a-InGaZnO₄ at a low density of 4.75 g/cm³, O atom (bonded to 2 Ga and 1 Zn at 1.81 to 1.93 Å), pristine, quenched model 4
functional: r²SCAN
remark: such values missed their lab check; a learned potential made the glass
quadrupole coupling C_Q of ¹⁷O: 4.33 MHz
field-gradient asymmetry η: 0.78